DFT results

At the r2SCAN+SOC level, RuInPb [Imma] (remark: doubtful: the cell and its end members may not have kept one structure) shows an energy of mixing from RuIn2 and RuPb2 in the P4/mmm structure of 26.86 meV/atom.